{"compound": "antipolar Pbca phase of Hf0.5Zr0.5O2 with Dy substituted on 18.8% of the cation sites and 4.69% of the O sites vacant for charge compensation", "system": "fully relaxed, single Hf13Zr13Dy6O61 SQS", "method": "r²SCAN+rVV10", "remark": "the antipolar phase is strongly distorted; a more distorted form of the stress-free antipolar phase is lower", "effective coordination number of dysprosium": 6.6, "d_mean(Dy), bond length [angstrom]": 2.302, "effective coordination number of hafnium": 6.5, "d_mean(Hf), bond length [angstrom]": 2.128, "effective coordination number of zirconium": 6.6, "d_mean(Zr), bond length [angstrom]": 2.142}
{"compound": "(Dy, F) co-doped rutile TiO2 with 1 Dy replacing Ti and 1 F replacing O in 8 formula units", "system": "most stable configuration found, cell and ions fully relaxed, Cm symmetry", "method": "r²SCAN+rVV10", "remark": "not checked against measurements", "Dy effective coordination number": 6, "maximum atomic displacement of Dy relative to its ideal position [angstrom]": 0.04, "maximum atomic displacement of O relative to its ideal position [angstrom]": 0.27, "maximum atomic displacement of F relative to its ideal position [angstrom]": 0.06}
{"compound": "antipolar orthorhombic (Pbca) HfO2 with Dy on 18.8% of the cation sites and compensating vacancies on 4.69% of the O sites", "system": "stress-free, one quasi-random Hf26Dy6O61 cell", "method": "r²SCAN+rVV10", "remark": "a more distorted form of the stress-free antipolar phase is lower", "effective coordination number of dysprosium": 6.6, "d_mean(Dy), bond length [angstrom]": 2.292, "effective coordination number of hafnium": 6.5, "d_mean(Hf), bond length [angstrom]": 2.124, "effective coordination number of oxygen": 3.4, "d_mean(O), bond length [angstrom]": 2.144}